Computed values

When one impact of a neutral 25 eV Ar atom on pristine monoclinic ZrO$_{2}$($\bar{1}$11) (perpendicular incidence, aimed 0.1 Å off the highest Zr atom, path 1.71 Å from O (at the top) and 0.10 Å from Zr (0.9 Å below the top), substrate at 0 K, depths from the host's highest atom, positive downward, negative above) is calculated with r2SCAN molecular dynamics (remark: one trajectory, not a mean), the potential energy gain after 1.2 fs is -0.02 eV, the potential energy gain after 7.1 fs is -0.04 eV, the potential energy gain after 13 fs is 0.05 eV, the potential energy gain after 18.9 fs is 1.00 eV, the potential energy gain after 24.9 fs is 7.52 eV and the potential energy gain after 30.2 fs is 18.16 eV.
We ran HSE06-D3(BJ)//r2SCAN+rVV10 on the reaction N-H* + Ti(NMe2)4 → N-Ti(NMe2)3* + HNMe2 (first ligand exchange) on AlN(10$\bar{1}$0) slab whose top Al atoms each carry one NH$_{2}$ and whose top N atoms each carry one H (simulation cell of area 0.93 nm²) (remark: not checked against measurements; other bonds change too) and found that its ΔE$_{rxn}$ (separated reactants → separated products) is 0.33 eV, its energy change on going from infinitely separated reactants to surface-bound products, before any desorb is -0.37 eV and its E$_{des}$ of the gas-phase product is 0.70 eV.
When H at an interstitial site in amorphous In-Sn oxide (In:Sn = 5:1 at. ratio) (q = +1, hydroxyl site: O coordinated by In (2.11 Å), In (2.19 Å), In (2.39 Å), next O 1.48 Å away from H) is calculated with r²SCAN (remark: a learned potential made the glass; this method's wavenumbers just missed their lab check), the harmonic O-H stretching frequency is 2503 cm⁻¹, the O–H bond distance is 1.028 Å and the Bader charge of the hydrogen atom is 0.64 e.
When the complex formed between ZrF$_{4}$ and GeH$_{3}$ prior to the gas-phase abstraction yielding ZrF$_{3}$ and GeH$_{3}$F (doublet state) is calculated with ωB97M-V//ωB97X-D3(BJ) (remark: not checked against measurements), the enthalpy at 298 K with respect to the infinitely separated reactants is -9.0 kJ/mol.
We ran r²SCAN on cobalt interstitial in amorphous Zn$_{2}$SiO$_{4}$ (for q = -1, averaged over cells with only the lowest-energy site of each counted) (remark: this method missed its lab check; a learned potential made the glass) and found that its nearest-neighbor distance of Co is 2.00 Å.
We ran r²SCAN on Zn substituting for Rh at the Σ5 (310)[001] symmetric tilt grain boundary in CsCl-type RhAl (substituting on the most compressed Rh site, one solute atom per 0.84 nm²) (remark: not checked against measurements) and found that its segregation energy from substitutional solution in the RhAl bulk (negative when the solute is bound) is -0.28 eV.
We ran r2SCAN+rVV10 on Y/V co-substituted Pca2₁ ZrO$_{2}$ (Y on 6.25% of cation sites, V on 6.25% of cation sites) (zero stress, single Zr$_{28}$Y$_{2}$V$_{2}$O$_{64}$ SQS, homogeneous polarization switching via the tetragonal phase) (remark: not checked against measurements) and found that its energy difference between the reversed and initial states at fixed dopant positions is -3.9 meV per formula unit and its P$_{sp}$ (half the switching charge along c) is 40.1 μC cm⁻².
We ran RPBE on Ga diffusion along the Σ11 [1$\bar{1}$0] symmetric tilt boundary with a (113) boundary plane in fcc Ir (remark: the same calculation in r2SCAN missed its lab check) and found that its energy change on segregation from the lowest-energy site in bulk Ir (negative if energetically favourable) is -0.32 eV.
We ran r2SCAN with HSE06 band edges on a $\mathrm{Cu_{i}}$ center in cubic ordered ZnSe$_{0.25}$S$_{0.75}$ (P$\bar{4}$3m, #215) (ordered alloy) (remark: a lower state may be missing; less sure for a partly filled d or f shell; a charge may not be stable; the host's gap may be too narrow) and found that its E(+/-) - E$_{VBM}$ is 2.98 eV and its E$_{CBM}$ - E(+/-) is 0.05 eV.
When the recoil ejection of Pt from the surface of pristine platinum (111) surface (one trajectory, outermost Pt atom holding 9 Pt-Pt bonds to the surface given 10.52 eV at 25° from the outward surface normal, random unshadowed azimuth, cell area 0.80 nm², T = 0 K) is calculated with r2SCAN molecular dynamics, the kinetic energy of Pt along the surface normal at t = 19.34 fs is 8.13 eV, the kinetic energy of Pt along the surface normal at t = 37.03 fs is 7.47 eV, the kinetic energy of Pt along the surface normal at t = 55.63 fs is 6.59 eV, the kinetic energy of Pt along the surface normal at t = 75.39 fs is 5.37 eV, the kinetic energy of Pt along the surface normal at t = 100.47 fs is 3.81 eV and the kinetic energy of Pt along the surface normal at t = 128.18 fs is 2.54 eV.
We ran PBEsol on r2SCAN geometries on one impact of a neutral 25 eV H atom on bare α-quartz SiO$_{2}$(0001), siloxane-reconstructed (incident along the normal, aimed at a point 0.1 Å from the highest Si atom, on a line that passes 1.57 Å from O at the top and 1.51 Å from O 0.1 Å below the top, slab at 0 K, at the moment of the greatest force on the projectile) (remark: not checked against measurements; the pseudopotentials make the closest collision's repulsion too low; one trajectory, not a mean) and found that its relative potential energy (reference: substrate at rest, projectile far from the surface) is 23.45 eV.
When an O atom (neighbours Ga at 1.81 Å (which has 4 O), Ga at 2.01 Å (4 O), In at 2.11 Å (4 O); 2.4 Å from the defect) at interstitial H (charge -1; as H on metal; nearest metals Ga at 1.6 Å, In at 2.2 Å, Zn at 2.6 Å, Zn at 2.7 Å and Ga at 3.6 Å) in a-In–Ga–Zn–O with cation ratio In:Ga:Zn = 1:1:2 is calculated with r²SCAN (remark: not checked against measurements; a learned potential made the glass; usually not the lowest form at this charge; includes a lasting rearrangement of the glass; without the cell's charged background, about 0.2 eV higher per unit of positive charge; with the core hole its sign may differ), the initial-state O 1s core-level shift (CLS) from the mean O binding energy in the defect-free film is -0.15 eV and the defect-induced initial-state shift in the O 1s binding energy of the same atom is -0.93 eV.